[DFT-HSE06] GeP4SnZn2(101) surface [#82], a half layer of P termination above Zn, from the bulk band edges: electron affinity (EA) = 3.2 eV